1. Ge3N4 (germanium nitride), (0001) film, t ≈ 8 Å, outermost N atoms replaced with P: HSEsol calculated smallest direct gap 2.132 eV
2. (100) Ga2Mg5Ba surface (space group Immm), slab thickness = 11.2 Å: hybrid DFT (HSE06) density of states within about 0.2 eV of the Fermi level 0.403 states/eV per atom
3. Cu2Ba2SSe2 (space group C2/m), Ni dopant on a Cu site (Ni(Cu)), 1 of 8 replaced: DFT-PBEsol (remark: doubtful) calculated widest gap near the Fermi level 0.437 eV
4. Ni3Al (trinickel aluminide) (space group Pmmn), (001) slab, slab thickness = 8.6 Å: DFT (r2SCAN) mean distance to the nearest neighbour 2.407 Å, distance between the film's outermost nuclei 6.894 Å, shortest distance between two atoms 2.363 Å
5. (0001) Pt3Mg4 surface (space group R-3m), slab thickness = 7.1 Å: DFT-PBEsol surface energy 0.97 J/m2
6. PdIrHfSc (space group F-43m), neutral Hf antisite on the Pd site (Hf(Pd)), pure-element reservoirs, 32-atom supercell: DFT-PBEsol formation energy 2.54 eV
7. ordered AlAs0.2Sb0.8 (space group I-4), Bi dopant on a Sb site (Bi(Sb)), 1 of 16 replaced: DFT (LDA) (remark: doubtful: it includes the strain energy of another functional's geometry) substitution energy 0.45 eV
8. ordered Sn0.5Ge2Si0.5N4 (space group I-4), neutral Si antisite on the Ge site (Si(Ge)), cell size N_atoms = 28: DD-RSH-CAM calculated widest gap near the Fermi level 3.804 eV, calculated gap between filled and empty levels 3.804 eV
9. TaTi3Ge2Si6 (space group C222), neutral vacancy on the Si sublattice (V(Si)) (14-fold site), cell size N_atoms = 24: r²SCAN+SOC density of states within about 0.4 eV of the Fermi level 0.416 states/eV per atom
10. CuBaTe2 (space group P4/nmm): hybrid DFT (HSE06) calculated band gap 0.00 eV
11. LaRu2GeSi (space group I4mm): optPBE-vdW density of states within about 0.2 eV of the Fermi level 0.432 states/eV per atom
12. (010) Al2GaB2N5 surface (space group Imm2), slab thickness = 21.4 Å: r²SCAN+SOC surface energy 3.00 J/m2